SiI3* on Si-terminated TiSi2(021) (C49 phase, cell with a < c < b); rev-vdW-DF2 (remark: the surface itself rearranges; an adsorbate has partly split; some starts fell apart, so it may be short-lived); minimum adsorbate–surface Si–Ti distance 2.61 Å